First-principles data

Ca₄Ga₆O₁₃ in I4̄3m, No. 217 by DFT-HSE06 -> ρ 3.582 g/cc, mean nearest-neighbour distance 1.932 angstrom, unit cell dimension a 9.001 angstrom, ⟨d⟩ from the Ga site to its 4 NNs 1.839 angstrom
cerium dicarbide (CeC₂) in I4/mmm, No. 139 by DFT-PBEsol -> ρ 6.348 g/cc, mean nearest-neighbour distance 1.698 angstrom, unit cell dimension a 3.706 angstrom, lattice parameter c 6.252 angstrom, ⟨d⟩ from the Ce site to its 10 NNs 2.655 angstrom; vs experiment: density 5.586 g/cm³ (CaC2 type), a = 3.878, c = 6.473 Å (tetragonal)
AuMn₂Zn in I4̄m2, No. 119 by DFT-r2SCAN (remark: not the ground state) -> ρ 10.04 g/cc, mean nearest-neighbour distance 2.752 angstrom, unit cell dimension a 3.893 angstrom, lattice parameter c 8.125 angstrom, ⟨d⟩ from the Mn site to its 12 NNs 2.793 angstrom
Ta₃Ni in Pm3̄n, No. 223 by DFT-r2SCAN -> ρ 15.38 g/cc, mean nearest-neighbour distance 2.607 angstrom, unit cell dimension a 5.065 angstrom, mean Ni–neighbor distance (12 nearest neighbors) 2.831 angstrom
InB₃P₂Sb₂ in Cmm2, No. 35 by DFT-r2SCAN -> ρ 4.950 g/cc, mean nearest-neighbour distance 2.083 angstrom, unit cell dimension a 6.422 angstrom, cell parameter along the b axis 7.508 angstrom, lattice parameter c 6.299 angstrom, ⟨d⟩ from the In site to its 4 NNs 2.727 angstrom
Ti₄N₃O in Cmmm, No. 65 by DFT-r2SCAN -> ρ 5.403 g/cc, mean nearest-neighbour distance 2.078 angstrom, unit cell dimension a 6.001 angstrom, cell parameter along the b axis 8.510 angstrom, lattice parameter c 3.003 angstrom, ⟨d⟩ from the Ti site to its 6 NNs 2.126 angstrom
InTiZnGa in Pmmm, No. 47 by DFT-r2SCAN -> ρ 7.395 g/cc, mean nearest-neighbour distance 2.840 angstrom, unit cell dimension a 4.011 angstrom, cell parameter along the b axis 4.022 angstrom, lattice parameter c 4.145 angstrom, ⟨d⟩ from the In site to its 12 NNs 2.871 angstrom
SnMgTe₂ in P3m1, No. 156 by r2SCAN+rVV10 -> ρ 4.801 g/cc, mean nearest-neighbour distance 2.848 angstrom, unit cell dimension a 4.397 angstrom, lattice parameter c 16.45 angstrom, ⟨d⟩ from the Mg site to its 4 NNs 2.767 angstrom
W₂VSi₂ in P4/mbm, No. 127 by DFT-r2SCAN -> ρ 11.37 g/cc, mean nearest-neighbour distance 2.466 angstrom, unit cell dimension a 6.402 angstrom, lattice parameter c 3.383 angstrom, ⟨d⟩ from the W site to its 6 NNs 2.536 angstrom
MgCdGe₂As₄ in I4̄, No. 82 by DFT-r2SCAN -> ρ 4.841 g/cc, mean nearest-neighbour distance 2.488 angstrom, unit cell dimension a 5.970 angstrom, lattice parameter c 11.20 angstrom, ⟨d⟩ from the Mg site to its 4 NNs 2.610 angstrom
CdInGaSiO₆ in R3, No. 146 by DFT-HSE06 -> ρ 6.549 g/cc, mean nearest-neighbour distance 1.885 angstrom, unit cell dimension a 5.093 angstrom, lattice parameter c 14.26 angstrom, mean In–neighbor distance (6 nearest neighbors) 2.192 angstrom, mean Ga–neighbor distance (6 nearest neighbors) 1.995 angstrom
Ge₃As₄ in Fd3̄m, No. 227 by DFT-r2SCAN -> ρ 5.520 g/cc, mean nearest-neighbour distance 2.521 angstrom, unit cell dimension a 10.76 angstrom, ⟨d⟩ from the As site to its 4 NNs 2.573 angstrom
Ag₂HgGeTeS₃ in Cm, No. 8 by DFT-r2SCAN -> ρ 5.924 g/cc, mean nearest-neighbour distance 2.404 angstrom, unit cell dimension a 8.343 angstrom, cell parameter along the b axis 8.044 angstrom, lattice parameter c 7.192 angstrom, angle between the a and c axes of the conventional cell 124.1 deg
CoPdSn₂ in P3̄m1, No. 164 by DFT-r2SCAN -> ρ 9.120 g/cc, mean nearest-neighbour distance 2.614 angstrom, unit cell dimension a 3.957 angstrom, lattice parameter c 5.408 angstrom, ⟨d⟩ from the Pd site to its 8 NNs 2.725 angstrom
Rh₂Al₃ in I4/mmm, No. 139 by DFT-r2SCAN -> ρ 6.947 g/cc, mean nearest-neighbour distance 2.559 angstrom, unit cell dimension a 3.100 angstrom, lattice parameter c 14.26 angstrom, ⟨d⟩ from the Rh site to its 14 NNs 2.787 angstrom
CaCdZnS₃ in Cm, No. 8 by DFT-r2SCAN -> ρ 3.485 g/cc, mean nearest-neighbour distance 2.437 angstrom, unit cell dimension a 13.77 angstrom, cell parameter along the b axis 4.089 angstrom, lattice parameter c 5.874 angstrom, angle between the a and c axes of the conventional cell 115.1 deg